Simulation summary

## Pd6 Sn1 Ta1 (P4/mmm)
PBEsol results
DOS near E<sub>F</sub> (about ±0.2 eV): 0.461 states/eV per atom
G<sub>H</sub>: 80.98 GPa
E<sub>VRH</sub>: 214.1 GPa
elastic stiffness coefficient c<sub>11</sub>: 291.2 GPa
elastic stiffness coefficient c<sub>12</sub>: 159.8 GPa
elastic stiffness coefficient c<sub>13</sub>: 156.5 GPa